Calculated properties

compound & symmetry & method & elastic constant C44 [GPa] & elastic constant C55 [GPa] & elastic constant C66 [GPa] & elastic constant C15 [GPa] & elastic constant C25 [GPa] & elastic constant C35 [GPa] \\
\hline
monoclinic erbium cobalt germanide Er3Co2Ge4 & C2/m & r2SCAN meta-GGA & 56.0 & 53.7 & 82.8 & 6.8 & 11.2 & -18.4 \\